Computed values

r2SCAN+rVV10 with HSE06 band edges predicts that a Se vacancy defect (Vac_Se) in Sb4As2Se3 in #12 (4i site, fractional coordinates 0.19, 0, 0.81, growth regime where this defect forms most readily) (remark: further charges may be stable) has a charge-state +2 formation energy (E_F at the VB maximum) of 0.96 eV and a charge-state 0 formation energy (E_F at the VB maximum) of 0.78 eV.
r2SCAN+rVV10 with HSE06 band edges gives a Se self-interstitial (Se_i) in orthorhombic BiSbSe3 in #62 (growth conditions most conducive to defect formation) (remark: further charges may be stable) a charge-state -2 formation energy (E_F at the VB maximum) of 3.40 eV.